Simulation summary

Calculations on Nb4MoRh5 (space group Pmmm) with r²SCAN yield a permittivity at 633 nm (ε1) of 1.8 and a permittivity at 633 nm (ε2) of 38.
With r²SCAN, we obtain for VNi12Ge3 (space group P4/mmm) a permittivity at 633 nm (ε1) of -14 and a permittivity at 633 nm (ε2) of 31.
With r²SCAN, we obtain for YMg4Ag2 (space group Cmmm) a permittivity at 633 nm (ε1) of -11 and a permittivity at 633 nm (ε2) of 17.
With r2SCAN+rVV10, we obtain for MgAu4Bi5 (space group C2/m) a permittivity at 633 nm (ε1) of -8.8 and a permittivity at 633 nm (ε2) of 27.
With r²SCAN, we obtain for Sc2Ni2Rh4C (space group I4/mmm) a permittivity at 633 nm (ε1) of 3.4 and a permittivity at 633 nm (ε2) of 28.
With r²SCAN, we obtain for Ca4In5Ga2 (space group P2/m) a permittivity at 633 nm (ε1) of -12 and a permittivity at 633 nm (ε2) of 16.
With r²SCAN, we obtain for Zr6SnSb (space group Amm2) a permittivity at 633 nm (ε1) of 1.1 and a permittivity at 633 nm (ε2) of 23.
Calculations on YAg3Zn8 (space group P3m1) with r²SCAN yield a permittivity at 633 nm (ε1) of -15 and a permittivity at 633 nm (ε2) of 25.
Calculations on BaMgSi (space group P4/nmm) with r²SCAN yield a permittivity at 633 nm (ε1) of 16 and a permittivity at 633 nm (ε2) of 20.
With r²SCAN, we obtain for Rh2Pt3 (space group I4/mmm) a permittivity at 633 nm (ε1) of -27 and a permittivity at 633 nm (ε2) of 25.
Calculations on AgGaAl (space group I4mm) with r²SCAN yield a permittivity at 633 nm (ε1) of -31 and a permittivity at 633 nm (ε2) of 23.
With r²SCAN, we obtain for Y5Ru2Au (space group I4/mcm) a permittivity at 633 nm (ε1) of -2.4 and a permittivity at 633 nm (ε2) of 24.
Calculations on Ca2MgAu4Sn3 (space group P-4m2) with r²SCAN yield a permittivity at 633 nm (ε1) of -2.2 and a permittivity at 633 nm (ε2) of 14.
With r²SCAN, we obtain for MgZr2Rh (space group P4mm) a permittivity at 633 nm (ε1) of -2.2 and a permittivity at 633 nm (ε2) of 19.
With r²SCAN, we obtain for Ag4AsSe5 (space group I4) a permittivity at 633 nm (ε1) of 2.3 and a permittivity at 633 nm (ε2) of 5.3.
With r²SCAN, we obtain for LaIr6Ge3Si (space group P-6m2) a permittivity at 633 nm (ε1) of 12 and a permittivity at 633 nm (ε2) of 20.
Calculations on Ca2AgN (space group R3m) with r²SCAN yield a permittivity at 633 nm (ε1) of 5.6 and a permittivity at 633 nm (ε2) of 5.1.
Calculations on CoPt2 (space group P-3m1) with r²SCAN yield a permittivity at 633 nm (ε1) of -12 and a permittivity at 633 nm (ε2) of 25.
Calculations on HfRh3Zn2 (space group P-3m1) with r²SCAN yield a permittivity at 633 nm (ε1) of 1.7 and a permittivity at 633 nm (ε2) of 21.
Calculations on Ca4Ga3Sn (space group Pmm2) with r²SCAN yield a permittivity at 633 nm (ε1) of 4.5 and a permittivity at 633 nm (ε2) of 17.
With r²SCAN, we obtain for AuZn6Ga2 (space group Immm) a permittivity at 633 nm (ε1) of -17 and a permittivity at 633 nm (ε2) of 15.
With r²SCAN, we obtain for HoAl3 (space group R-3m) a permittivity at 633 nm (ε1) of 2.8 and a permittivity at 633 nm (ε2) of 29.
Calculations on Mg2Ni3Ge (space group P6_3/mmc) with r²SCAN yield a permittivity at 633 nm (ε1) of -9.3 and a permittivity at 633 nm (ε2) of 14.
Calculations on La2AgAu3In4 (space group P-4m2) with r²SCAN yield a permittivity at 633 nm (ε1) of -6.5 and a permittivity at 633 nm (ε2) of 16.
With r²SCAN, we obtain for Au2AgAl (space group Imm2) a permittivity at 633 nm (ε1) of -17 and a permittivity at 633 nm (ε2) of 15.
Calculations on Rh4ZnAl3 (space group Pmmm) with r²SCAN yield a permittivity at 633 nm (ε1) of 1.5 and a permittivity at 633 nm (ε2) of 18.
With r²SCAN, we obtain for CoPd3 (space group I4/mmm) a permittivity at 633 nm (ε1) of -14 and a permittivity at 633 nm (ε2) of 24.
Calculations on Cu2MgGaS4 (space group I-42m) with r²SCAN yield a permittivity at 633 nm (ε1) of 3.2 and a permittivity at 633 nm (ε2) of 1.3.
With r²SCAN, we obtain for PdCuZnAl (space group P4mm) a permittivity at 633 nm (ε1) of -15 and a permittivity at 633 nm (ε2) of 7.6.
Calculations on Au8AlSn2 (space group C2/m) with r²SCAN yield a permittivity at 633 nm (ε1) of -18 and a permittivity at 633 nm (ε2) of 19.
Calculations on Mg2AuZn (space group P2_1/m) with r²SCAN yield a permittivity at 633 nm (ε1) of -16 and a permittivity at 633 nm (ε2) of 18.
With r²SCAN, we obtain for Mg4Pd15Sn (space group P4/mmm) a permittivity at 633 nm (ε1) of -5.0 and a permittivity at 633 nm (ε2) of 20.